Calculations on a S interstitial (S<sub>i</sub>) in Zn<sub>3</sub>BeS<sub>4</sub> (I-42m, No. 121) with r2SCAN with HSE06 band edges yield a number of unpaired spins in charge state +2 of 0.00, a number of unpaired spins in charge state +1 of 1, a number of unpaired spins in charge state 0 of 0.00 and a number of unpaired spins in charge state -2 of 0.00.